* amorphous InGaZnO4 of low density (5.24 g/cm³), O atom (of a hydroxyl; neighbours Ga at 1.88 Å (which has 4 O), In at 2.17 Å (5 O); H at 0.977 Å; 0.98 Å from the defect) at interstitial H (charge +1; as a hydroxyl; nearest metals Ga at 2.3 Å, Zn at 2.5 Å, In at 2.6 Å, Ga at 2.8 Å and Zn at 3.4 Å): LAK on r2SCAN geometries (remark: such values missed their lab check; a learned potential made the glass; includes a lasting rearrangement of the glass) ¹⁷O quadrupolar coupling constant C_Q 6.53 MHz, EFG asymmetry parameter η 0.87